{"formula": "Co2FeCd", "sg": "Fm-3m", "xc": "DFT-PBE", "volume [Å³/atom]": 13.3}